DFT results

r²SCAN on HSE06 geometries run on rutile tin(IV) oxide, Au replacing Sn, charge 0, spin 1/2, about C2h symmetry, nucleus: Sn with 6 O at 2.05 to 2.07 Å, 5.73 Å from the atom with the most spin, mean of 4 alike (remark: the isotropic part lacks core polarization) finished: isotropic ¹¹⁹Sn hyperfine coupling constant A_iso = 7.35 MHz, axial component b of the tin-119 hyperfine tensor (A∥ = A_iso + 2b) = 0.24 MHz